Calculated properties

- CsTiW2O8 (C2/m): r2SCAN+U shortest W–O distance 1.74 Å, shortest Ti–O distance 1.99 Å, shortest Cs–O distance 3.23 Å
- Cs2NaVSe4 (cesium sodium vanadium selenide) (No. 11): r2SCAN+rVV10 shortest V–Se distance 2.25 Å, shortest Na–Se distance 2.82 Å, shortest Cs–Se distance 3.56 Å
- Pt4AgBi (F-43m): DFT-r2SCAN smallest platinum–platinum separation d_min 2.67 Å, shortest Pt–Ag distance 3.14 Å, shortest Pt–Bi distance 3.14 Å
- RhPt3 intermetallic (No. 139): DFT-r2SCAN smallest platinum–platinum separation d_min 2.76 Å, shortest Rh–Pt distance 2.76 Å